Calculated properties

Compound  Symmetry  Method  Remark  Result
K3PaCl7  #8  r2SCAN+rVV10  -  net moment 0.09 μB per atom
ScSn2  I41/amd  r²SCAN  metallic, and in good metals electrons carry most of the heat  electronic thermal conductivity by Wiedemann Franz at 300 K 24 W/(m K); bulk over shear modulus 1.78; longitudinal sound speed 4.25 km/s; transverse sound speed 2.41 km/s; mean sound speed 2.68 km/s; Debye temperature 278 K; minimum lattice thermal conductivity 0.61 W/(m K)
NaHgMnCl6  #15  r2SCAN+U+rVV10  -  Curie Weiss temperature -1.3 K
Sc6NiRh2  Fmmm  r²SCAN  -  electrons per atom (filled shells, Sc 3d) 1.8; band centre from the Fermi level (filled shells, Sc 3d) -1.64 eV; electrons per atom (filled shells, Ni 3d) 8.8; band centre from the Fermi level (filled shells, Ni 3d) -2.16 eV; electrons per atom (filled shells, Rh 4d) 8.4; band centre from the Fermi level (filled shells, Rh 4d) -2.90 eV
Na2MnZr2S6  C2/m  r²SCAN  -  energy of formation -1.63 eV per atom
RbTiF4  #63  r2SCAN+U  -  electrons per atom (filled shells, Rb 4p) 6.0; band centre from the valence band top (filled shells, Rb 4p) -10.67 eV; electrons per atom (filled shells, Ti 3d) 1.9; band centre from the valence band top (filled shells, Ti 3d) -3.54 eV; electrons per atom (filled shells, F 2p) 5.7; band centre from the valence band top (filled shells, F 2p) -5.55 eV
PtAu3  #12  r²SCAN  -  unscreened plasma energy of free electrons 6.93 eV; least unscreened plasma energy over polarisations 6.68 eV; lowest plasmon 23.80 eV; plasmonic quality −ε1/ε2 at 633 nm 0.56; sunlight absorbed by an opaque piece 32 %; daylight through a 10 nm film 29 %
Y2MgCoO6  #14  r2SCAN+U  -  elastic constant (C46) 10.3 GPa
BiAl(PO4)2  #12  r²SCAN  -  energy of formation -2.45 eV per atom
InHf4Te8  R-3m  r2SCAN+rVV10  -  plasma frequency 2.14 eV; rms Fermi velocity 4.05 ×10⁵ m/s; resistivity times mean free path 45.6 ×10⁻¹⁶ Ω m²; lowest plasma frequency 0.63 eV; highest plasma frequency 2.58 eV; resistivity times mean free path along best axis 31.7 ×10⁻¹⁶ Ω m²
TiFe3C  #221  r²SCAN  -  permittivity at 633 nm (ε1) 6.7; permittivity at 633 nm (ε2) 24
C22H34Cu2I2O4S4  #12  r2SCAN+rVV10  -  elastic constant (C11) 21.6 GPa; elastic constant (C12) 7.6 GPa; elastic constant (C13) 5.1 GPa; elastic constant (C22) 37.8 GPa; elastic constant (C23) 10.8 GPa; elastic constant (C33) 26.4 GPa